DFT results

At the HSE06 level, KAlTe2 (No. 140) shows an atomic volume of 32.8 Å3/atom.
At the r2SCAN level, NiAsO2 (No. 1) (moments aligned ferromagnetically) shows a unit-cell edge length a of 3.955 Å, a b lattice parameter of 5.185 Å, a length of lattice vector c of 5.598 Å, a density ρ of 5.383 g/cm3 and a mean nearest-neighbour distance of 1.805 Å.
At the PET-OMAD-S (machine-learned potential) level, TiRuAl (No. 38) (-3% uniaxial deformation along [001]) shows an atomic volume of 14.9 Å3/atom.
According to r2SCAN+D4, P4S9 (P21/c) (+1% uniaxial strain along [100]) (remark: doubtful) has an electron band mass of 1.68 m₀.
At the r2SCAN level, IrSn4 (Ccce) (-1% uniaxial strain along [001]) shows a longest Ir bond length in the first coordination shell of 2.763 Å and an average lateral strain of 0.266 %.
At the LDA level, K3Rb3H4F2 (No. 5) shows a reciprocal of the direction-averaged inverse hole effective mass of 1.302 m₀.
According to v2-sregTM, Hf2NbSb (No. 40) (in the Ti2NbSb lattice) has a calculated energy gap of 0.00 eV.
According to HSE06, In3As2Sb (No. 164) has a density of electronic states g(E) within roughly 0.2 eV on either side of the Fermi level of 0.353 states/eV per atom.